Calculated properties

Formula  Space group  Functional  Remark  E$_{surf}$ [J/m^2]
(111)-oriented tetragonal Si$_2$BP surface  I$\bar{4}$2d, tetragonal  DFT (r2SCAN)  may be polar  1.86